{"compound": "trigonal Ti₂Nb₃CrN₆", "space_group": "P3m1", "method": "GGA-PBEsol", "N(E) within ~0.4 eV of EF [states/eV per atom]": 0.430, "spin polarisation of the electronic states near the Fermi level [%]": -0.08, "maximum site-projected spin moment [μ_B]": 2.096}
{"compound": "W3Mo5N8", "space_group": "Cm", "system": "+2% biaxial strain in the (001) plane, other dimensions held", "method": "r²SCAN", "N(E) within ~0.4 eV of EF [states/eV per atom]": 0.340, "strain energy Es [meV/atom]": 17.52, "mean in-plane normal stress in the tension-positive convention [GPa]": 13.35}